Task: estimate the RPBE//rev-vdW-DF2 result for cyclo[CH(O)CHCH$_2$CH$_2$CHCH]* + O* → cyclo[CH(O)CHCHCH$_2$CHCH]* + OH* on Rh(100).
Answer: activation energy relative to the separately adsorbed reactants 1.29 eV

Task: estimate the r2SCAN+rVV10//rev-vdW-DF2 result for the reaction Ru(CH2CHCHCH2)(PhEt)* + O* → Ru(CH2CHCHCH2)* + cyclo[C(CH2CH3)(O)CHCHCHCHCH]* on Ru(0001) (PhEt: ethylbenzene) (remark: the same calculation in rev-vdW-DF2 missed its lab check; a bond is so stretched that an adsorbate may be little more than its pieces; the saddle is only one stage's, and another may be higher; a lower path, on which other bonds change too, may exist; the barrier may be far too high, as the path may not begin at the reactant's lowest pose; the path may not begin at the reactant's pose; DFT didn't follow the whole path).
Answer: activation energy relative to the separately adsorbed reactants 2.18 eV